Simulation summary

formula  space group  method  remark  density ρ [g/cm^3]  lab value
ScPd2Zn2  R-3m, No. 166  DFT (r2SCAN)  elastically unstable  8.31  -
InGaBr4  P2/c, No. 13  r2SCAN+rVV10  -  4.21  -
Ti2Fe2CoPtAl2  P-4m2  DFT (r2SCAN)  -  8.21  -
La2CoC  Immm, No. 71  r2SCAN+rVV10  -  5.96  -
YAg3  Pm-3n, No. 223  DFT (r2SCAN)  elastically unstable  8.56  -
Sr2YIn3  Cmmm  DFT (r2SCAN)  -  5.46  -
BaBiF6  P42/mcm  DFT (r2SCAN)  elastically unstable  5.30  -
Nb2SbO7F  Cmmm  DFT (r2SCAN)  -  5.52  -
URhSn  P-62m, No. 189  DFT (r2SCAN)  -  11.9  -
BaAu2F12  P-4m2, No. 115  r2SCAN+rVV10  elastically unstable  5.00  -
LaIrPdSn2  P21/m, No. 11  DFT (r2SCAN)  -  9.99  -
CaRhPdIn  F-43m, No. 216  DFT (r2SCAN)  elastically unstable  8.30  -
Sr3YNi2O8  Amm2, No. 38  r2SCAN+U  -  5.71  -
SbAsS3  Pnma  r2SCAN+rVV10  elastically unstable  4.11  SbAsS3 (getchellite, P21/c): density = 4.02 g/cm³ (from X-ray cell)
AgV4Se8  C2/m, No. 12  DFT (r2SCAN)  -  5.60  -
Ba7SrTi8O24  I4mm  DFT (r2SCAN)  -  5.87  -
Ba2Zn4GaSn3  P-4m2, No. 115  DFT (r2SCAN)  -  6.48  -
CuInZrTeSe2  Cmcm, No. 63  r2SCAN+rVV10  elastically unstable  6.17  -
Sc3FeCo2  P4/mmm, No. 123  DFT (r2SCAN)  -  5.30  -
CuAu5Al4  Immm, No. 71  DFT (r2SCAN)  -  11.5  -
La12Co5Sn  Immm, No. 71  DFT (r2SCAN)  -  6.81  -
Cu5F8  C2/m, No. 12  DFT (r2SCAN)  -  4.64  -
Cu5ZnAl4  P4/mmm  DFT (r2SCAN)  -  6.38  -
Al4V2O9  P-3c1, No. 165  r2SCAN+U  -  4.31  -